{"formula": "BaAl2Ge2", "sg": "I4/mmm", "case": "geometry optimized at the r²SCAN level", "xc": "hybrid DFT (HSE06)", "Fermi velocity averaged over the Fermi surface [×10⁵ m/s]": 5.57}
{"formula": "LaRuGe3", "sg": "I4mm", "case": "r2SCAN structure", "xc": "hybrid DFT (HSE06)", "Fermi velocity averaged over the Fermi surface [×10⁵ m/s]": 6.98}
{"formula": "Ta6Zn7", "sg": "R-3m", "case": "r2SCAN structure", "xc": "DFT (r2SCAN)", "Fermi velocity averaged over the Fermi surface [×10⁵ m/s]": 3.59}
{"formula": "KCu4Se3", "sg": "P4/mmm", "case": "r2SCAN structure", "xc": "DFT (PBEsol)", "Fermi velocity averaged over the Fermi surface [×10⁵ m/s]": 3.43}
{"formula": "HgTaS2", "sg": "R-3m", "case": "geometry optimized at the r²SCAN level", "xc": "r2SCAN + spin-orbit coupling", "remark": "without dispersion, so weakly bound layers or chains may lie too far apart; the lattice has imaginary phonons at 295 K in one or more functionals", "Fermi velocity averaged over the Fermi surface [×10⁵ m/s]": 5.71}
{"formula": "B2 TiOs", "sg": "Pm-3m", "case": "r2SCAN structure", "xc": "DFT (PBEsol)", "Fermi velocity averaged over the Fermi surface [×10⁵ m/s]": 7.87}
{"formula": "Hf2NiP", "sg": "P21/m", "case": "geometry optimized at the r²SCAN level, axis convention b < a < c", "xc": "r2SCAN + spin-orbit coupling", "Fermi velocity averaged over the Fermi surface [×10⁵ m/s]": 3.90}
{"formula": "quicksilver", "sg": "P6/mmm", "case": "geometry optimized at the r²SCAN level", "xc": "DFT (r2SCAN)", "remark": "the lattice has imaginary phonons at 295 K in one or more functionals", "Fermi velocity averaged over the Fermi surface [×10⁵ m/s]": 11.9}
{"formula": "MoPt2Si3", "sg": "Pmc21", "case": "after r2SCAN structural relaxation, unit cell with a < c < b", "xc": "r2SCAN + spin-orbit coupling", "Fermi velocity averaged over the Fermi surface [×10⁵ m/s]": 6.33}
{"formula": "SrPtSb", "sg": "P-6m2", "case": "geometry optimized at the r²SCAN level", "xc": "DFT (PBEsol)", "remark": "without dispersion, so weakly bound layers or chains may lie too far apart", "Fermi velocity averaged over the Fermi surface [×10⁵ m/s]": 7.18}
{"formula": "LaCuSn", "sg": "P63/mmc", "case": "r2SCAN structure", "xc": "DFT (r2SCAN)", "Fermi velocity averaged over the Fermi surface [×10⁵ m/s]": 5.33}
{"formula": "Ni3Pb2S2", "sg": "R-3m", "case": "r2SCAN structure", "xc": "hybrid DFT (HSE06)", "Fermi velocity averaged over the Fermi surface [×10⁵ m/s]": 5.93}